FeCr3 (R-3m, No. 166) | r²SCAN | density of states within about 0.2 eV of the Fermi level: 0.808 states/eV per atom | mean Fermi velocity: 3.767 10⁵ m/s | spin polarisation near the Fermi level: 38.77 % | shear modulus (Hill average): 117.7 GPa | Young's modulus (Hill average): 302.4 GPa | elastic constant C11: 386.1 GPa
GaMg (Cmcm, No. 63), (010) facet, t_film = 9.8 Å | TM (remark: doubtful) | density of states within about 0.2 eV of the Fermi level: 0.393 states/eV per atom
MnFeB3 (Cmcm), (001) surface, 10.3 Å film | r²SCAN | density of states within about 0.2 eV of the Fermi level: 0.341 states/eV per atom | spin polarisation near the Fermi level: -27.42 % | largest spin moment on one atom: 2.965 μB
SnRuSc2 (P4/mmm, No. 123), (110) facet, t_film = 6.8 Å | r2SCAN+SOC (remark: doubtful) | density of states within about 0.2 eV of the Fermi level: 0.689 states/eV per atom
Ni2Zr2Sc (P4/mbm, No. 127), (100) facet, t_film = 7.3 Å | PBEsol | density of states within about 0.2 eV of the Fermi level: 1.021 states/eV per atom
Rh3Cr (I4/mmm, No. 139), (100) facet, t_film = 5.6 Å | PBEsol (remark: doubtful) | density of states within about 0.2 eV of the Fermi level: 1.347 states/eV per atom | spin polarisation near the Fermi level: 22.87 %
Pt3La3P2 (Cmcm, No. 63), (110) facet, t_film = 7.8 Å | PBEsol | density of states within about 0.2 eV of the Fermi level: 0.642 states/eV per atom
Ta7Ni6 (R-3m), (10-11) surface, 12.5 Å film | r2SCAN+rVV10 | density of states within about 0.2 eV of the Fermi level: 1.002 states/eV per atom
Au3TiMg2 (P4/mmm, No. 123), (101) facet, t_film = 6.0 Å | TM (remark: doubtful) | density of states within about 0.2 eV of the Fermi level: 0.586 states/eV per atom | spin polarisation near the Fermi level: 10.93 %
Sc4Zn (I4/mmm), (101) surface, 9.6 Å film | rev-vdW-DF2 | density of states within about 0.2 eV of the Fermi level: 1.568 states/eV per atom
NiB4 (R-3m), (11-20) surface, 7.2 Å film | HSE12s | density of states within about 0.2 eV of the Fermi level: 0.116 states/eV per atom
titanium monoaluminide (I4_1/amd, No. 141), (001) facet, t_film = 6.6 Å | MS-B86bl | density of states within about 0.2 eV of the Fermi level: 0.948 states/eV per atom
GaLa2Te (R-3m, No. 166), (11-20) facet, t_film = 6.5 Å | r2SCAN+SOC | density of states within about 0.2 eV of the Fermi level: 0.775 states/eV per atom
MoNbGe4 (C2/m, No. 12) | r²SCAN | density of states within about 0.2 eV of the Fermi level: 0.294 states/eV per atom
SrAgIn2 (R-3m) | optPBE-vdW | density of states within about 0.2 eV of the Fermi level: 0.474 states/eV per atom | mean Fermi velocity: 5.770 10⁵ m/s | shear modulus (Hill average): 16.37 GPa | Young's modulus (Hill average): 42.59 GPa | elastic constant C11: 72.68 GPa | elastic constant C12: 26.90 GPa
TiZrSi, (001)-cut slab, with a thickness of about 7 Å, orientation given in the ordered crystal's own axes | PBEsol+SOC | density of states within about 0.2 eV of the Fermi level: 1.196 states/eV per atom
Ta5Mo2 (I4/mmm) | r²SCAN | density of states within about 0.2 eV of the Fermi level: 0.978 states/eV per atom
AlNi2Ti2 (P4/mbm, No. 127), (101) facet, t_film = 9.6 Å | PBEsol | density of states within about 0.2 eV of the Fermi level: 0.813 states/eV per atom
PdHf2Ge2 (P4/mbm, No. 127) | optB88-vdW | density of states within about 0.2 eV of the Fermi level: 0.410 states/eV per atom
Rh5Ge3 (Pbam, No. 55), (100) facet, t_film = 13.5 Å | PBEsol | density of states within about 0.2 eV of the Fermi level: 0.668 states/eV per atom
Nb3Se4 (P6_3/m, No. 176), (0001) facet, t_film = 5.1 Å | PBEsol | density of states within about 0.2 eV of the Fermi level: 0.489 states/eV per atom
BiSnNi, (11-20)-cut slab, thickness ≈ 8 Å, indices referred to the ordered cell, Sb substituted for the outermost Sn | optPBE-vdW (remark: doubtful) | density of states within about 0.2 eV of the Fermi level: 0.448 states/eV per atom
GaPt2Y, (10-10)-cut slab, with a thickness of about 11 Å, orientation given in the ordered crystal's own axes | HSE06 | density of states within about 0.2 eV of the Fermi level: 0.364 states/eV per atom
AlMo (Fd-3m, No. 227), (001) facet, t_film = 4.6 Å | TM | density of states within about 0.2 eV of the Fermi level: 0.981 states/eV per atom
AlY8 (I4/mmm, No. 139), (100) facet, t_film = 10.4 Å | AM05 | density of states within about 0.2 eV of the Fermi level: 1.702 states/eV per atom
VTiHfSe6 (Cm, No. 8) | rVV10 | density of states within about 0.2 eV of the Fermi level: 0.526 states/eV per atom | spin polarisation near the Fermi level: 72.28 % | largest spin moment on one atom: 1.219 μB
Cu4PdY5 (P4/mmm, No. 123), (110) facet, t_film = 9.7 Å | PBEsol | density of states within about 0.2 eV of the Fermi level: 0.843 states/eV per atom
AlIn2Zr3 (P4/mmm, No. 123), (110) facet, t_film = 4.4 Å | BEEF-vdW | density of states within about 0.2 eV of the Fermi level: 1.963 states/eV per atom
YBiSe (P4/nmm), (100) surface, 6.3 Å film | TASK (remark: doubtful) | density of states within about 0.2 eV of the Fermi level: 0.532 states/eV per atom
full-Heusler SnNi2Zr, (110) facet, t_film = 6.6 Å | BEEF-vdW | density of states within about 0.2 eV of the Fermi level: 0.900 states/eV per atom
MgSnP, (10-11) film, about 8 Å thick (on the ordered crystal's own axes) | LDA | density of states within about 0.2 eV of the Fermi level: 0.465 states/eV per atom
Au3V (P4/nmm, No. 129), (110) facet, t_film = 8.8 Å | PBEsol | density of states within about 0.2 eV of the Fermi level: 0.716 states/eV per atom | spin polarisation near the Fermi level: 2.03 % | largest spin moment on one atom: 1.383 μB